Task: estimate the DD-PBE0 + transition-state theory with r2SCAN prefactors result for interstitial H in amorphous In-Mg oxide (In:Mg = 5:1) (145-atom sample no. 4) (remark: a learned potential made the glass; the activation energy is too high, to judge by measurements on In-Ga-Zn oxides).
Answer: Arrhenius Ea of defect diffusivity D, charge +1, 100–400 °C 0.93 eV and log₁₀(D₀ / cm² s⁻¹) for charge state +1, 100–400 °C -1.6

Q: What does HSE06 (relaxed in HSE06) + transition-state theory with r2SCAN prefactors give for interstitial H in non-crystalline Sn-Zn oxide of metal ratio Sn:Zn = 1:2 (154-atom sample no. 4) (remark: a learned potential made the glass; the activation energy is too high, to judge by measurements on In-Ga-Zn oxides)?
A: The Arrhenius Ea of defect diffusivity D, charge +1, 100–400 °C is 1.01 eV and the log₁₀(D₀ / cm² s⁻¹) for charge state +1, 100–400 °C is -2.2.

Q: What does HSE06 + transition-state theory with r2SCAN prefactors give for interstitial H in non-crystalline In-W oxide of metal ratio In:W = 14:1 (156-atom sample no. 4) (remark: a learned potential made the glass; the activation energy is too high, to judge by measurements on In-Ga-Zn oxides)?
A: The Arrhenius Ea of defect diffusivity D, charge +1, 100–400 °C is 1.00 eV and the log₁₀(D₀ / cm² s⁻¹) for charge state +1, 100–400 °C is -2.4.

Q: What does HSE06 + transition-state theory with r2SCAN prefactors give for interstitial H in amorphous In2O3 (in cells of 150 atoms) (mean over samples) (remark: a learned potential made the glass; the activation energy is too high, to judge by measurements on In-Ga-Zn oxides)?
A: The Arrhenius Ea of defect diffusivity D, charge +1, 100–400 °C is 1.27 eV.

Q: What does r2SCAN + transition-state theory give for interstitial H in non-crystalline In-Si oxide of metal ratio In:Si = 14:1 (mean over samples) (remark: a learned potential made the glass; the activation energy is too high, to judge by measurements on In-Ga-Zn oxides)?
A: The Arrhenius Ea of defect diffusivity D, charge +1, 100–400 °C is 1.22 eV.

Task: estimate the DD-PBE0 + transition-state theory with r2SCAN prefactors result for H interstitial in amorphous In-Ga-Zn-O (In:Ga:Zn = 2:2:1) (168-atom sample no. 8) (remark: a learned potential made the glass; the activation energy is too high, to judge by measurements).
Answer: Arrhenius Ea of defect diffusivity D, charge +1, 100–400 °C 1.00 eV and log₁₀(D₀ / cm² s⁻¹) for charge state +1, 100–400 °C -1.7